Task: estimate the PET-OMAD-S (machine-learned potential) result for orthorhombic Ru5Pt3 (Pmm2) (uniaxial [100] strain of +2%).
Answer: volume 14.0 Å^3/atom

Task: estimate the DFT (PBE) result for monoclinic Ag3In3PbSb (Pm).
Answer: volume 25.4 Å^3/atom

Task: estimate the DFT (PBE) result for trigonal Hf2TiCN2 (P3m1) (ε_biax = -0.5% in the (11-20) plane).
Answer: volume 11.3 Å^3/atom

Task: estimate the DFT (PBE) result for monoclinic ScGa2AlN4 (Pm) (uniaxial [010] strain of +1%).
Answer: volume 12.2 Å^3/atom

Q: What does DFT (PBEsol) give for monoclinic ordered Hf0.75Zr0.25N (C2/m) (ordered, space group C2/m, 46% unlike pairs)?
A: The volume is 11.4 Å^3/atom.

Task: estimate the PET-OMat-S (machine-learned potential) result for cubic NaBaCeAsO6 (F-43m) (ε_biax = -3% in the (001) plane).
Answer: volume 13.4 Å^3/atom

Q: What does optB88-vdW give for LiAgCl2 (R-3m) (-1.6% uniaxial strain along [1-100])?
A: The volume is 19.5 Å^3/atom.

Q: What does PBE+D3(BJ) give for monoclinic In6Ga2Te3Se5 (Pm) (ε_biax = -2% in the (001) plane)?
A: The volume is 29.6 Å^3/atom.

Task: estimate the PET-OMat-S (machine-learned potential) result for hexagonal Au4InGe (P-6m2).
Answer: volume 19.2 Å^3/atom

Q: What does DFT (PBEsol) give for orthorhombic PbAl2S4 (Cccm) (ε_biax = +1% in the (001) plane)?
A: The volume is 22.8 Å^3/atom.

Q: What does PET-OMat-S (machine-learned potential) give for hexagonal Cu2BiBr (P-6m2)?
A: The volume is 21.1 Å^3/atom.

Q: What does DFT (PBE) give for MgHg2ZnO4 (Pmmm)?
A: The volume is 13.0 Å^3/atom.

Task: estimate the PET-OMAD-S (machine-learned potential) result for hexagonal Nb2VN3 (P-6m2) (external pressure of 16 GPa).
Answer: volume 9.5 Å^3/atom

Task: estimate the DFT (PBEsol) result for Hf2ZrTiSi4 (Pm).
Answer: volume 16.3 Å^3/atom

Q: What does DFT (PBE) give for tetragonal ordered In0.5Al0.5Sb (P-4m2)?
A: The volume is 33.3 Å^3/atom.

Q: What does AM05 give for tetragonal ScGaAl2N4 (P4/mmm)?
A: The volume is 9.4 Å^3/atom.